DFT results

Compound & Space group & System & Method & Remark & Surface energy [J/m²] & experiment \\
\hline
trigonal SnPdNiAu & P3m1 & (11-20) surface, 8.0 Å film & PBE & doubtful: it includes the strain energy of another functional's geometry & 0.9 & - \\
stishovite (SiO2) & P42/mnm & (110) surface, 5.9 Å film & r2SCAN & - & 1.1 & SiO2 (phase not stated): mean surface energy 0.307 J/m² (silica) \\
hcp aluminium & P6$_{3}$/mmc & (10-10) surface, 9.8 Å film & MS2 & doubtful: it includes the strain energy of another functional's geometry & 1.0 & Al (Fm-3m): mean surface energy 1.1 J/m² (300 K, approximate) \\
rhombohedral PbGeCSi & R3m & (11-20) surface, 5.8 Å film & PBE & - & 0.9 & - \\